Calculated properties

Within r²SCAN+U, TlNiTeO<sub>6</sub> in P4<sub>2</sub>nm is found to have a density of states effective mass for electrons of 7.9 mₑ, an effective density of states in the conduction band at room temperature of 5.6e+20 per cm³, a gap to the next-higher conduction band in the same spin channel of 0.00 eV, a hole effective mass m<sub>h</sub>* of 3.5 mₑ, a hole DOS mass m<sub>dh</sub> of 3.0 mₑ and an effective density of states in the valence band at room temperature of 1.3e+20 per cm³.
AgPtSbS<sub>3</sub> in P2<sub>1</sub>2<sub>1</sub>2<sub>1</sub> was studied in r2SCAN meta-GGA, where its density of states effective mass for electrons equals 1.6 mₑ, its effective density of states in the conduction band at room temperature equals 5e+19 per cm³, its ΔE to next CB equals 0.00 eV, its hole effective mass m<sub>h</sub>* equals 1.1 mₑ, its hole DOS mass m<sub>dh</sub> equals 2.1 mₑ and its effective density of states in the valence band at room temperature equals 7.8e+19 per cm³.
Within r²SCAN+U, La<sub>3</sub>BiMn<sub>8</sub>O<sub>20</sub> in Pm is found to have a density of states effective mass for electrons of 4.5 mₑ, an effective density of states in the conduction band at room temperature of 2.4e+20 per cm³, a gap to the next-higher conduction band in the same spin channel of 0.17 eV, a hole effective mass m<sub>h</sub>* of 26 mₑ, a hole DOS mass m<sub>dh</sub> of 13 mₑ and an effective density of states in the valence band at room temperature of 1.2e+21 per cm³.
KZn4As2P in P4/mmm, No. 123 was studied in r2SCAN meta-GGA, where its density of states effective mass for electrons equals 0.67 mₑ, its effective density of states in the conduction band at room temperature equals 1.4e+19 per cm³, its ΔE to next CB equals 1.16 eV, its hole effective mass m<sub>h</sub>* equals 0.56 mₑ, its hole DOS mass m<sub>dh</sub> equals 3.5 mₑ and its effective density of states in the valence band at room temperature equals 1.7e+20 per cm³.
Tl2HfSe3 in P21/m was studied in r²SCAN+rVV10, where its density of states effective mass for electrons equals 1.9 mₑ, its effective density of states in the conduction band at room temperature equals 6.6e+19 per cm³, its ΔE to next CB equals 0.00 eV, its hole effective mass m<sub>h</sub>* equals 0.32 mₑ, its hole DOS mass m<sub>dh</sub> equals 0.47 mₑ and its effective density of states in the valence band at room temperature equals 8.1e+18 per cm³.
Na<sub>4</sub>PmTm<sub>3</sub>Te<sub>8</sub> in R-3m was studied in r²SCAN+rVV10, where its density of states effective mass for electrons equals 1.1 mₑ, its effective density of states in the conduction band at room temperature equals 2.9e+19 per cm³, its ΔE to next CB equals 0.00 eV, its hole effective mass m<sub>h</sub>* equals 0.51 mₑ, its hole DOS mass m<sub>dh</sub> equals 1.1 mₑ and its effective density of states in the valence band at room temperature equals 2.7e+19 per cm³.
Na5CaBr7 in Cmcm was studied in r²SCAN+rVV10, where its density of states effective mass for electrons equals 2.1 mₑ, its effective density of states in the conduction band at room temperature equals 7.6e+19 per cm³, its ΔE to next CB equals 0.00 eV, its hole effective mass m<sub>h</sub>* equals 2.5 mₑ, its hole DOS mass m<sub>dh</sub> equals 2.4 mₑ and its effective density of states in the valence band at room temperature equals 9.2e+19 per cm³.
RbPrBeF6 in P21/m was studied in r2SCAN meta-GGA, where its density of states effective mass for electrons equals 0.83 mₑ, its effective density of states in the conduction band at room temperature equals 1.9e+19 per cm³, its ΔE to next CB equals 0.19 eV, its hole effective mass m<sub>h</sub>* equals 14 mₑ, its hole DOS mass m<sub>dh</sub> equals 9.5 mₑ and its effective density of states in the valence band at room temperature equals 7.4e+20 per cm³.
Within r²SCAN+rVV10, beta-Pb<sub>3</sub>(PO<sub>4</sub>)<sub>2</sub> in R-3m is found to have a density of states effective mass for electrons of 2.0 mₑ, an effective density of states in the conduction band at room temperature of 7e+19 per cm³, a ΔE to next CB of 0.90 eV, a hole effective mass m<sub>h</sub>* of 1.8 mₑ, a hole DOS mass m<sub>dh</sub> of 7.4 mₑ and an effective density of states in the valence band at room temperature of 5.1e+20 per cm³.
Within r²SCAN+rVV10, RbPbVS<sub>4</sub> in P2<sub>1</sub>/m is found to have a density of states effective mass for electrons of 4.1 mₑ, an effective density of states in the conduction band at room temperature of 2.1e+20 per cm³, a ΔE to next CB of 0.02 eV, a hole effective mass m<sub>h</sub>* of 1.6 mₑ, a hole DOS mass m<sub>dh</sub> of 3.4 mₑ and an effective density of states in the valence band at room temperature of 1.6e+20 per cm³.
Within r2SCAN meta-GGA, K4UO2(PO4)2 in P42/nmc is found to have a density of states effective mass for electrons of 35 mₑ, an effective density of states in the conduction band at room temperature of 5.3e+21 per cm³, a ΔE to next CB of 0.00 eV, a hole effective mass m<sub>h</sub>* of 16 mₑ, a hole DOS mass m<sub>dh</sub> of 15 mₑ and an effective density of states in the valence band at room temperature of 1.4e+21 per cm³.
Ba<sub>6</sub>RhP<sub>2</sub>Cl<sub>3</sub> in C2/m was studied in r²SCAN+rVV10, where its density of states effective mass for electrons equals 4.9 mₑ, its effective density of states in the conduction band at room temperature equals 2.8e+20 per cm³, its ΔE to next CB equals 0.06 eV, its hole effective mass m<sub>h</sub>* equals 6.8 mₑ, its hole DOS mass m<sub>dh</sub> equals 13 mₑ and its effective density of states in the valence band at room temperature equals 1.1e+21 per cm³.